Calculated properties

We ran r2SCAN+rVV10 on Si0.39La0.31Zr0.3O1.85 glass (remark: a learned potential made the glass; this method failed its lab check; its conductivities tend to be low) and found that its thermal conductivity at 300 K from Allen-Feldman theory is 0.681 W/(m K) and its thermal diffusivity at 300 K is 0.323 mm²/s.

When aluminum hafnium zirconium oxynitride glass (Al0.76Hf0.13Zr0.11O0.861N0.506) is calculated with r2SCAN+rVV10 (remark: a learned potential made the glass; this method failed its lab check; its conductivities tend to be low), the thermal conductivity at 300 K from Allen-Feldman theory is 1.06 W/(m K) and the thermal diffusivity at 300 K is 0.449 mm²/s.

We ran r2SCAN+rVV10 on Ge0.5S0.27Te0.23 glass (remark: a learned potential made the glass; this method failed its lab check; its conductivities tend to be low) and found that its thermal conductivity at 300 K from Allen-Feldman theory is 0.194 W/(m K) and its thermal diffusivity at 300 K is 0.133 mm²/s.

When Zr0.36Al0.26La0.26Ti0.12O1.74 glass is calculated with r2SCAN+rVV10 (remark: a learned potential made the glass; this method failed its lab check; its conductivities tend to be low), the thermal conductivity at 300 K from Allen-Feldman theory is 0.887 W/(m K) and the thermal diffusivity at 300 K is 0.377 mm²/s.

When silicon-carbon-nitrogen glass (38 at.% Si, 40 at.% C and 22 at.% N, ρ = 2.234 g/cm³) is calculated with r2SCAN+rVV10 (remark: a learned potential made the glass; this method failed its lab check; its conductivities tend to be low), the thermal conductivity at 300 K from Allen-Feldman theory is 1.00 W/(m K) and the thermal diffusivity at 300 K is 0.576 mm²/s.

When SiCNH glass (atomic ratio Si:C:N:H = 27:48:10:15, ρ = 2.221 g/cm³) is calculated with r2SCAN+rVV10 (remark: a learned potential made the glass; this method failed its lab check; its conductivities tend to be low), the thermal conductivity at 300 K from Allen-Feldman theory is 0.949 W/(m K) and the thermal diffusivity at 300 K is 0.523 mm²/s.

We ran r2SCAN+rVV10 on amorphous As15Se85 (remark: a learned potential made the glass; this method failed its lab check; its conductivities tend to be low) and found that its thermal conductivity at 300 K from Allen-Feldman theory is 0.134 W/(m K) and its thermal diffusivity at 300 K is 0.104 mm²/s.

When Si3B2 glass (ρ = 2.215 g/cm³) is calculated with r2SCAN+rVV10 (remark: a learned potential made the glass; this method failed its lab check; its conductivities tend to be low), the thermal conductivity at 300 K from Allen-Feldman theory is 0.724 W/(m K) and the thermal diffusivity at 300 K is 0.390 mm²/s.